DFT results

With r²SCAN, we obtain for an AgBaMg2Pt(101) slab (space group I4mm) (top layer Mg, then Ag and, on the other side, top layer Ba, then Mg) a mean surface energy γ of 0.83 J m⁻² and an isotropic part of the mean tensile surface stress of 0.8 N/m. With r²SCAN, we obtain for the (010) surface of V5W3 (space group Cmmm) (ending in V2W2 over V3W and, on the other side, ending in V3W over V2W2) a mean surface energy γ of 3.00 J m⁻² and an isotropic part of the mean tensile surface stress of 3.1 N/m. Calculations on the (010) surface of Ag2CdSnTe3S (space group Cm) (ending in CdSnTeS over Ag and, on the other side, ending in Ag over 2 Te) with r2SCAN+rVV10 yield a mean surface energy γ of 0.48 J m⁻² and an isotropic part of the mean tensile surface stress of 0.8 N/m. Calculations on a C3La2(100) slab (space group I-43d) (top layer 4 C, then La2C and, on the other side, top layer La2C, then La2C) with r²SCAN yield a mean surface energy γ of 0.99 J m⁻² and an isotropic part of the mean tensile surface stress of 0.3 N/m. With r²SCAN, we obtain for a S8Ti5(20-1) slab (space group C2/m) (top layer 4 S, then 4 Ti and, on the other side, top layer Ti, then 4 S) a mean surface energy γ of 0.69 J m⁻² and an isotropic part of the mean tensile surface stress of -0.4 N/m. Calculations on an ordered Mg0.75Cd0.25S(211) slab (space group P-43m) (top layer half a plane of Mg2S2, then MgCdS2) with r²SCAN yield a mean surface energy γ of 0.87 J m⁻², a height of occupied surface states above the valence-band maximum (VBM) of 1.79 eV and an isotropic part of the mean tensile surface stress of -0.1 N/m. Calculations on a Cr6DyGe6(010) slab (space group Amm2) (top layer 2 Ge, then 2 Cr and, on the other side, top layer DyCr2Ge2, then 2 Ge) with r²SCAN yield a mean surface energy γ of 1.27 J m⁻² and an isotropic part of the mean tensile surface stress of 0.4 N/m. With r²SCAN, we obtain for an InNi2Ti(111) slab (space group Fm-3m) (top layer half a plane of Ni, then Ti and, on the other side, top layer half a plane of Ni, then In) a mean surface energy γ of 1.97 J m⁻² and an isotropic part of the mean tensile surface stress of 2.3 N/m.